First-principles data

## ScAl5N6 (P31m, #157)
PBEsol results
remark: without LO-TO splitting
highest zone-center phonon: 747 cm-1

## Cs2PdBr4 (I4/mmm, #139)
PBEsol results
remark: without LO-TO splitting
highest zone-center phonon: 253 cm-1